Computed values

At the HSE06 level, the N-vacancy pair (N_B–V_B) in hexagonal boron nitride (at the measured lattice, charge -2, spin 1/2, about C1 symmetry, nucleus: B with 3 N at 1.42 to 1.52 Å, 2.55 Å from the atom with the most spin) (remark: in a test radical the isotropic part was over 25% off the all-electron value) shows an isotropic ¹¹B hyperfine coupling a of 2.00 MHz and an axial ¹¹B hyperfine coupling b (A∥ = a + 2b) of -1.10 MHz.

According to DD-PBE0 on HSE06 geometries, B on Ga's site next to interstitial Ga in wurtzite GaN in P63mc (charge 0, spin 1/2, about Cs symmetry, nucleus: B with 1 N at 1.32 Å and 2 Ga at 2.00 to 2.02 Å, part of the defect, 1.32 Å from the atom with the most spin) has an isotropic ¹¹B hyperfine coupling a of -22.7 MHz, an axial ¹¹B hyperfine coupling b (A∥ = a + 2b) of 16.8 MHz, a quadrupole coupling eQVzz/h of ¹¹B of 4.59 MHz and a net spin on the atom (in its Voronoi cell) of 0.210 electrons.